Computed values

Within r2SCAN on HSE06 geometries, a complex of a substitutional Hf impurity at the Al site and a substitutional Mg impurity at the Al site in α-aluminium oxide (+1 charge state, S = 1/2, symmetry close to C1) is found to have a combined contribution of all aluminum atoms to the net spin magnetisation of -0.02 electrons, a combined contribution of all hafnium atoms to the net spin magnetisation of 0.00 electrons, a combined contribution of all magnesium atoms to the net spin magnetisation of 0.00 electrons and a combined contribution of all oxygen atoms to the net spin magnetisation of 1.02 electrons.
Within PBEsol on HSE06 geometries, a complex of a substitutional Li impurity at the Al site and a substitutional Sc impurity at the Al site in 2H-aluminium nitride (0 charge state, spin-1, near-Cs symmetry) is found to have a combined contribution of all aluminum atoms to the net spin magnetisation of 0.04 electrons, a combined contribution of all lithium atoms to the net spin magnetisation of 0.06 electrons, a combined contribution of all nitrogen atoms to the net spin magnetisation of 1.89 electrons and a combined contribution of all scandium atoms to the net spin magnetisation of 0.02 electrons.